[DFT (r2SCAN)] Ba2ScCrN4 (Cmcm): magnetization M = 0.12 μ_B/atom
[DFT (r2SCAN)] Sr2NiGa5Si (Pmmm): magnetization M = 0.00 μ_B/atom
[r2SCANh] LiMnO2 (Pmmn): magnetization M = 0.00 μ_B/atom
[r2SCAN+rVV10] TiMn3RuP4 (P21/m): magnetization M = 0.39 μ_B/atom
[DFT (r2SCAN)] Ti2GaSi (I41md): magnetization M = 0.00 μ_B/atom
[DFT (r2SCAN)] TiSiH (Cmcm): magnetization M = 0.00 μ_B/atom
[DFT (r2SCAN)] Au4ZrO4 (P1): magnetization M = 0.00 μ_B/atom
[DFT (PBEsol)] Ir2MnGa (P4/mmm): magnetization M = 0.00 μ_B/atom
[DFT (r2SCAN)] Ca3AlAs3 (Pnma): magnetization M = 0.00 μ_B/atom
[r2SCAN+U] Ni2Ge3O6(CO3)2 (C2/m): magnetization M = 0.00 μ_B/atom
[DFT (r2SCAN)] Ca3RuCu2 (I41/amd): magnetization M = 0.00 μ_B/atom
[DFT (r2SCAN)] BaCo2NbN3 (P21/m) (remark: the magnetic order is undecided): magnetization M = 0.54 μ_B/atom
[DFT (r2SCAN)] LaCoHf2N4 (Cmcm) (remark: the magnetic order is undecided): magnetization M = 0.25 μ_B/atom
[hybrid DFT (HSE06)] ZrTa2O6 (P42/mnm): magnetization M = 0.00 μ_B/atom
[DFT (r2SCAN)] NaFe4Sb12 (R3): magnetization M = 0.00 μ_B/atom
[DFT (r2SCAN)] Na3Mn2P3 (P-1): magnetization M = 0.00 μ_B/atom
[DFT (r2SCAN)] MgB13H11 (C2/m): magnetization M = 0.00 μ_B/atom
[DFT (r2SCAN)] V2FeIr (P4/nmm) (remark: the magnetic order is undecided): magnetization M = 0.00 μ_B/atom
[DFT (r2SCAN)] Cu4O (Cmme): magnetization M = 0.00 μ_B/atom
[r2SCAN+rVV10] Tl2O (P-3m1): magnetization M = 0.00 μ_B/atom
[r2SCAN+U] Mo2Si2O7 (C2/m): magnetization M = 0.00 μ_B/atom
[r2SCAN+rVV10] PtSnO4(CO2) (Pmn21): magnetization M = 0.00 μ_B/atom
[DFT (r2SCAN)] Mn2AgAl (Fm-3m) (remark: the magnetic order is undecided): magnetization M = 1.98 μ_B/atom
[r2SCAN+rVV10] Bi2InO2SeSCl (I4mm): magnetization M = 0.00 μ_B/atom